Calculated properties

Compound & Symmetry & Theory & Result \\
\hline
Sc$_4$ZrPd & P4/mmm, No. 123 & DFT (r2SCAN) & average volume per atom 22.1 Å3/atom \\
ordered Ta$_{2.5}$Nb$_{2.5}$W & C2/m, No. 12 & DFT (r2SCAN) & imaginary dielectric function ε$_2$ (interband only) at 0.5 eV 122; imaginary dielectric function ε$_2$ (interband only) at 0.75 eV 50; imaginary dielectric function ε$_2$ (interband only) at 1 eV 20; imaginary dielectric function ε$_2$ (interband only) at 1.25 eV 14; imaginary dielectric function ε$_2$ (interband only) at 1.5 eV 13; imaginary dielectric function ε$_2$ (interband only) at 2 eV 16 \\
C36H42Cr & C2 & r2SCAN+rVV10 & Pugh's ratio B/G 1.89; v$_l$ 3.68 km/s; transverse speed of sound 2.05 km/s; Debye-averaged speed of sound 2.28 km/s; θ$_D$ 334 K; theoretical minimum κ$_L$ 1.0 W m⁻¹ K⁻¹ \\
CdMnCr$_4$S$_8$ & F$\bar{4}$3m, No. 216 & DFT (r2SCAN) & T$_{Curie}$ 97 K; T$_{ord}$ (mean field) 205 K; Curie–Weiss θ 100 K; spin-wave bandwidth 57 meV; spin-wave stiffness 73 meV Å²; micromagnetic exchange stiffness 0.77 pJ/m \\